When V2Al5Zn (space group Cmmm) is calculated with PBEsol, the volume is 14.3 Å³/atom.
We ran r2SCAN+D3(BJ) on orthorhombic AgPd (space group Fddd, no. 70) and found that its volume is 15.7 Å³/atom.
We ran LDA on CoPt5 (space group P4/mmm) and found that its net magnetic moment is 0.45 μB/atom.
When D019 Co<sub>3</sub>W (-3% biaxial strain in the (0001) plane, other dimensions held) is calculated with r2SCAN+rVV10, the density of states within about 0.2 eV of the Fermi level is 0.596 states/eV per atom, the spin polarisation near the Fermi level is 16.35 %, the largest spin moment on one atom is 0.606 μB, the energy relative to the unstrained cell is 51.69 meV/atom and the mean in-plane stress, positive in tension is -26.64 GPa.